DFT results

| crystal | space group | system | theory | remark | surface energy [J/m2] |
|---|---|---|---|---|---|
| VCo2Al | Fm-3m | (110) surface, 4.0 Å film | PBEsol | - | 2.38 |
| AlInN2(110) surface | I-42d, #122 | film thickness 8.3 Å | PW91 | doubtful: it includes the strain energy of another functional's geometry | 1.78 |